{"formula": "Nb3Al", "sg": "Pm-3n", "case": "antisite disorder, long-range order parameter 0.00, where 1 is ordered and 0 random", "xc": "LDA on PBEsol geometries", "density of states at the Fermi level [states/(eV atom)]": 0.89, "energy above the perfect crystal [eV/atom]": 0.138}
{"formula": "Cu2Al3", "sg": "P-3m1", "case": "free-standing 0.5 nm thick (0001) film, 5 atomic layers, both faces Al-terminated and cut 0.95 Å above the next Cu layer", "xc": "RPBE on rescaled r²SCAN geometries", "density of states at the Fermi level [states/(eV atom)]": 0.488}
{"formula": "Ir", "sg": "Fm3̄m, no. 225", "case": "antimony atoms randomly occupying iridium lattice sites, 12.0 for every 100 atomic sites of the perfect crystal", "xc": "LDA on PBEsol geometries", "density of states at the Fermi level [states/(eV atom)]": 0.92}
{"formula": "RuAl", "sg": "Pm3̄m, no. 221", "case": "nickel atoms randomly occupying ruthenium lattice sites, Ru-site fraction 6%, overall site fraction 2.8/100", "xc": "r²SCAN on PBEsol geometries", "density of states at the Fermi level [states/(eV atom)]": 0.73}
{"formula": "RhAl", "sg": "Pm3̄m, no. 221", "case": "titanium atoms randomly occupying aluminum lattice sites, Al-site fraction 24%, overall site fraction 11.8/100", "xc": "LDA on PBEsol geometries", "density of states at the Fermi level [states/(eV atom)]": 0.58}
{"formula": "WC", "sg": "P6̄m2, no. 187", "case": "substrate-free layer, 1.28 nm thick, parallel to the (0001) plane, 9-atomic-layer slab, W termination on both surfaces, ordered Cl overlayer adsorbed on the upper one at a coverage of 6.8 atoms/nm²", "xc": "PBEsol + non-self-consistent spin-orbit coupling on rescaled r²SCAN geometries", "density of states at the Fermi level (per atom of the conductor) [states/(eV atom)]": 0.273}
{"formula": "Al3Hf", "sg": "I4/mmm", "case": "free-standing 0.94 nm thick (112) film, D022 structure, 4 atomic layers", "xc": "RPBE on rescaled r²SCAN geometries", "density of states at the Fermi level [states/(eV atom)]": 0.454}
{"formula": "ZrSi2", "sg": "Cmcm", "case": "free-standing 0.59 nm diameter [100] nanowire, 6 atoms per repeat, as Zr2Si4", "xc": "PBEsol on rescaled r²SCAN geometries", "density of states at the Fermi level [states/(eV atom)]": 0.878}
{"formula": "TaC", "sg": "Fm3̄m, no. 225", "case": "unsupported Ø 0.43 nm nanowire with [111] axial orientation, made, modeled as a periodic Ta₅C₅ cell of 10 atoms", "xc": "PBEsol on rescaled r²SCAN geometries", "remark": "partly reconstructed from the ideal cut; run without spin, though it may be magnetic", "density of states at the Fermi level [states/(eV atom)]": 0.312}
{"formula": "Pt₂Al₃", "sg": "P3̄m1, no. 164", "case": "unsupported Ø 0.97 nm nanowire with [0001] axial orientation, made, modeled as a periodic Al₁₄Pt₁₀ cell of 24 atoms", "xc": "RPBE on rescaled r²SCAN geometries", "density of states at the Fermi level [states/(eV atom)]": 0.356}
{"formula": "Mo₃Si", "sg": "Pm3̄n, no. 223", "case": "substrate-free layer, 0.92 nm thick, parallel to the (100) plane, slab of 7 atomic layers ending in molybdenum/silicon planes on both sides", "xc": "r2SCAN meta-GGA", "density of states at the Fermi level [states/(eV atom)]": 0.678}
{"formula": "CoAl", "sg": "Pm3̄m, no. 221", "case": "random vacancies on the Al sublattice, 24% Al-site defects, equivalent to 11.8 in every 100 lattice sites, spins initialized ferromagnetically", "xc": "LDA on PBEsol geometries", "remark": "not fully relaxed", "density of states at the Fermi level [states/(eV atom)]": 0.79}
{"formula": "Co₂Si", "sg": "Pnma, no. 62", "case": "anti-site disordering, Bragg–Williams order parameter 0.91, with 1 for perfect order and 0 for complete disorder, initialized ferromagnetically", "xc": "LDA on PBEsol geometries", "remark": "any ferromagnetism of this host is weak, and may not be real", "density of states at the Fermi level [states/(eV atom)]": 0.87, "energy above the perfect crystal [eV/atom]": 0.061}
{"formula": "MoSi₂", "sg": "I4/mmm, no. 139", "case": "substrate-free layer, 2.94 nm thick, parallel to the (110) plane, 13 atomic planes, ordered array of 5.6 O adatoms per nm² on the upper surface", "xc": "PBEsol on rescaled r²SCAN geometries", "density of states at the Fermi level (per atom of the conductor) [states/(eV atom)]": 0.181}
{"formula": "CoSi₂", "sg": "Fm3̄m, no. 225", "case": "sulfur atoms randomly occupying silicon lattice sites, Si-site fraction 4%, overall site fraction 2.9/100", "xc": "DFT (PBEsol)", "density of states at the Fermi level [states/(eV atom)]": 0.31}
{"formula": "Al₃Ir", "sg": "P6₃/mmc, no. 194", "case": "unsupported Ø 1.6 nm nanowire with [21̄1̄0] axial orientation, made, modeled as a periodic Al₄₂Ir₁₄ cell of 56 atoms", "xc": "PBEsol + non-self-consistent spin-orbit coupling on rescaled r²SCAN geometries", "remark": "partly reconstructed from the ideal cut; a slightly lower magnetic state may exist", "density of states at the Fermi level [states/(eV atom)]": 0.304}